compound	symmetry	functional	formation energy from the elements [eV per atom]	observed
AgYS2	P-421m	PBEsol	-1.39	-
CuKSe	P-6m2	vdW-DF	-0.79	-
Li2O	P42/mnm	r2SCAN	-1.97	Li2O (Fm-3m): formation enthalpy -599 kJ/mol (298 K)
Li2TiHf	P4mm	WC	0.13	-
MoTi2Ta2P5	P-6m2	r2SCAN	-0.98	-
ZrRb2Br6	Fm-3m	r2SCAN	-1.99	-
W2N	Pnnm	SevenNet-0 (machine-learned potential)	-0.25	W2N (face-centred cubic, Fm-3m): formation enthalpy -0.249 eV/atom
TaTlRb2Se4	I-42m	r2SCAN	-1.13	-